Calculated properties

compound	space group	case	method	remark	result	measured
In4AlN4Sb	R3m	-	r2SCAN+rVV10	-	unit cell dimension a 3.371 Å; c-axis lattice parameter 52.88 Å; theoretical density 6.355 g/cm3; nearest-neighbor distance averaged over all atoms 2.142 Å	-
CrCu5	Cm	-	HSEsol	-	calculated bandgap 0.00 eV	-
AuSbO2	R-3m	-	SevenNet-l3i5 (machine-learned potential)	without LO-TO splitting	highest phonon wavenumber at q = 0 (without LO–TO splitting) 704 1/cm	-
Co5AlCu	I4mm	-	SevenNet-0 (machine-learned potential)	-	E_f -0.07 eV per atom	-
ScPd6In2	P-62m	-	HSE06	-	cell volume per atom 16.7 Å³ per atom	-
CuInSbS4	Imma	-	SevenNet-0 (machine-learned potential)	-	bulk modulus K 63 GPa	-
Ge3Si3C2	Pmm2	-3.6% strain applied along the [001] axis	WC	-	calculated bandgap 0.00 eV	-
InGaAl5P7	R3m	-	PBEsol	-	ε(0) 11.2	-
CuMoSe4	P1	ordered P1 structure with 67% unlike-atom pairs	LDA	doubtful: a label or description may not fit the structure that was computed	average DOS within approximately ±0.4 eV of the Fermi level 0.558 states/eV per atom	-
Nb6V	R-3	-	PBEsol	-	cell volume per atom 16.9 Å³ per atom	-
TiCoIrAl	P4_222	fixed TiCoNiAl cell	r2SCAN	-	average DOS within approximately ±0.4 eV of the Fermi level 0.296 states/eV per atom; near-EF spin polarization 76.35 %; Voigt–Reuss–Hill shear modulus 125.5 GPa; aggregate Young's modulus Y (VRH) 329.2 GPa; c11 413.1 GPa; c12 227.4 GPa	-
lithium orthotellurate (Li6TeO6)	R-3	-	HSE06	-	calculated min. direct gap 5.122 eV	-
cadmium tin phosphide (CdSnP2)	Amm2	-	SevenNet-0 (machine-learned potential)	-	transverse acoustic velocity vT in polycrystalline form 1.671 km/s; Debye temperature (elastic) 188.4 K	CdSnP2 (chalcopyrite, I-42d): Debye temperature = 264 K
Co3PtPd	R3m	no spin	PBEsol	-	average DOS within approximately ±0.4 eV of the Fermi level 2.254 states/eV per atom	-
RbCuSe	P63/mmc	-	PBEsol	-	bulk modulus K 39 GPa	-
BiPb2NbO6	Amm2	-	PBEsol	-	electron effective mass m* 0.55 m_e	-
ScFeC2	P4/nmm	-	mBEEF	doubtful	cell volume per atom 10.3 Å³ per atom	-
Pd2As	Cmc2_1	-3.6% (001) biaxial strain	r2SCAN	-	average DOS within approximately ±0.4 eV of the Fermi level 0.358 states/eV per atom; strain-induced change in total energy 16.99 meV per atom; mean in-plane stress σ∥ (positive = tensile) -4.713 GPa	-
In2Ga2PSb3	P3m1	-	r2SCAN0	doubtful	calculated bandgap 0.46 eV	-
ZrSnSe2Te2	P-3m1	-1.5% (0001) biaxial strain	rev-vdW-DF2	-	average DOS within approximately ±0.2 eV of the Fermi level 0.448 states/eV per atom; strain-induced change in total energy 4.416 meV per atom; mean in-plane stress σ∥ (positive = tensile) -1.490 GPa	-
Pd3Cu7	C2/m	+1.2% strain applied along the [001] axis	MEAM (force field)	-	strain-induced change in total energy 0.721 meV per atom; uniaxial stress σ (positive in tension) 1.551 GPa	-
tungsten mononitride (WN)	P6_3mc	-	HSE06	-	calculated bandgap 0.00 eV	-
Fe5PtPdNi	Amm2	-	PBEsol+DMFT	-	largest long-lived d-shell local moment in the paramagnetic state 2.247 Bohr magnetons; largest instantaneous d-shell magnetic moment 2.609 Bohr magnetons	-
Ti2Co5NiAl4	I4/mmm	-	r2SCAN	-	unit cell dimension a 4.116 Å; c-axis lattice parameter 16.89 Å; theoretical density 6.464 g/cm3; nearest-neighbor distance averaged over all atoms 2.483 Å; min. Ti–1NN distance 2.486 Å; distance from Ti to its farthest first-shell neighbor 2.505 Å	-
Sc6HfGeN	F-43m	-	PET-OMat-S (machine-learned potential)	-	cell volume per atom 20.1 Å³ per atom	-
ReO3-type iron(III) fluoride	Pm-3m	moments aligned ↑↑↓↓	OFR2	-	maximum spin magnetic moment on a single atom 4.199 Bohr magnetons; relative energy ΔE (FM start = 0) -63.49 meV per Fe atom	FeF3 (pyrochlore, Fd-3m): ordered moment = 3.32 μB (for Fe, neutron diffraction)
ZrV2C2	R-3m	-	PET-OMAD-S (machine-learned potential)	-	bulk modulus K 190 GPa	-
Pb3Ge5Se2Te6	Cm	+1% strain applied along the [100] axis	PET-OMat-S (machine-learned potential)	-	cell volume per atom 30.4 Å³ per atom	-
Mg2SbAs3	Cmc2_1	-	rVV10	doubtful: it includes the strain energy of another functional's geometry	E_f -0.22 eV per atom	-
ZnN6	C2	-1% (001) biaxial strain	optPBE-vdW	-	reciprocal of the direction-averaged inverse hole effective mass 1.896 m_e	-
Ru3Rh2Co2	C2/m	-	N12	-	average DOS within approximately ±0.2 eV of the Fermi level 1.356 states/eV per atom; near-EF spin polarization -5.16 %; maximum spin magnetic moment on a single atom 0.882 Bohr magnetons	-
Cd4HgS4Te	Imm2	-	PET-OMAD-S (machine-learned potential)	-	lowest ω_opt(Γ) (< 0 if imaginary) 26.38 1/cm	-